{"formula": "NpIr2Sn2", "sg": "P4/nmm", "xc": "r2SCAN meta-GGA", "ρ [g/cc]": 13.37, "E_compound − E_competing phases [meV/atom]": 103, "cohesive energy [eV/atom]": 5.48, "density of states at the Fermi energy [per eV per atom]": 0.53}
{"formula": "delafossite CuFeO2", "sg": "R-3m", "xc": "PBE+U", "ρ [g/cc]": 5.30, "measured": "density = 5.41 g/cm³ (delafossite)"}
{"formula": "monoclinic MnVF5", "sg": "C2/c", "xc": "r2SCAN+U", "ρ [g/cc]": 3.59}
{"formula": "VO", "sg": "Pm-3m", "xc": "r2SCAN meta-GGA", "ρ [g/cc]": 5.62, "cohesive energy [eV/atom]": 5.95, "density of states at the Fermi energy [per eV per atom]": 0.49, "measured": "VO (Fm-3m): cohesive energy = 1195 kJ/mol (heats of formation); VO (rock-salt, Fm-3m): density = 5.758 g/cm³ (287 K)"}
{"formula": "CaPb", "sg": "Cmcm", "xc": "r2SCAN meta-GGA", "ρ [g/cc]": 6.46, "E_compound − E_competing phases [meV/atom]": -46, "cohesive energy [eV/atom]": 3.11, "density of states at the Fermi energy [per eV per atom]": 0.38}
{"formula": "Co2Cr3MoS8", "sg": "R-3m", "xc": "r2SCAN meta-GGA", "ρ [g/cc]": 4.19, "E_compound − E_competing phases [meV/atom]": 59, "cohesive energy [eV/atom]": 4.37}
{"formula": "monoclinic TaSbO4", "sg": "C2/c", "xc": "DFT (PBE)", "ρ [g/cc]": 7.18, "E_compound − E_competing phases [meV/atom]": -28, "cohesive energy [eV/atom]": 6.10, "measured": "TaSbO4 (stibiotantalite, Pna21): density = 7.53 g/cm³ (calculated from X-ray cell)"}
{"formula": "monoclinic PbSn3O8", "sg": "P21/c", "xc": "r2SCAN+rVV10", "ρ [g/cc]": 7.69, "cohesive energy [eV/atom]": 4.74}
{"formula": "tetragonal Zn3H2Cl4", "sg": "P42/m", "xc": "r2SCAN meta-GGA", "ρ [g/cc]": 2.66, "E_compound − E_competing phases [meV/atom]": 79, "cohesive energy [eV/atom]": 2.43}
{"formula": "cubic NiSn2", "sg": "Fm-3m", "xc": "r2SCAN meta-GGA", "ρ [g/cc]": 8.17, "E_compound − E_competing phases [meV/atom]": 11, "cohesive energy [eV/atom]": 3.85, "density of states at the Fermi energy [per eV per atom]": 0.37}
{"formula": "Nb2VC2", "sg": "P3m1", "xc": "r2SCAN meta-GGA", "ρ [g/cc]": 7.13, "cohesive energy [eV/atom]": 7.10, "density of states at the Fermi energy [per eV per atom]": 0.53}
{"formula": "rhombohedral Li3Ni2Ga3O8", "sg": "R-3m", "xc": "r2SCAN meta-GGA", "ρ [g/cc]": 5.57, "E_compound − E_competing phases [meV/atom]": 21, "cohesive energy [eV/atom]": 4.76}